DFT results

* Th₂CSb (space group R-3m): DFT (r2SCAN) shear modulus 52 GPa, Young's modulus 135 GPa
* ordered Ge₀.₆₈₇₅Si₀.₃₁₂₅O₂ (space group Cmmm): DFT (r2SCAN) shear modulus 166 GPa, Young's modulus 412 GPa
* Sc₁₀K₃S₁₅ (space group C2/m): DFT (r2SCAN) shear modulus 31 GPa, Young's modulus 76 GPa
* NdBN₃H₃ (space group P6₃/m): DFT (r2SCAN) shear modulus 27 GPa, Young's modulus 69 GPa